Simulation summary

With DFT (r2SCAN), we obtain for F on O's site next to Ge on Y's site in cubic Y2O3 (space group Ia-3) (charge -2, on the Y site with 6 O at 2.25 to 2.33 Å) an atoms-in-molecules (AIM) charge of one yttrium atom 2.4 Å from the defect's center of 2.15 e, a q_Bader(Y) averaged over 2 atoms 2.7 Å from the defect center of 2.21 e, an atoms-in-molecules (AIM) charge of one oxygen atom 2.9 Å from the defect's center of -1.41 e, a q_Bader(O) averaged over 4 atoms 3.1 Å from the defect center of -1.46 e, an atoms-in-molecules (AIM) charge of one oxygen atom 3.2 Å from the defect's center of -1.41 e and an atoms-in-molecules (AIM) charge of one oxygen atom 3.4 Å from the defect's center of -1.47 e.